[hybrid DFT (HSE06)] bixbyite Y2O3, Hf_Y-F_O pair, charge -2, spin 1, on the Y site with 6 O at a mean 2.28 Å, about C1 symmetry, nucleus: Y with 6 O at 2.23 to 2.39 Å, 3.8 Å from the atom with the most spin (remark: hardly checked against measurements for such a metal; the orbital term is left out, and may be large; the isotropic part lacks core polarization): isotropic hyperfine constant a of yttrium-89 = -11.5 MHz, axial component b of the ⁸⁹Y hyperfine tensor (where A∥ = a + 2b) = -1.45 MHz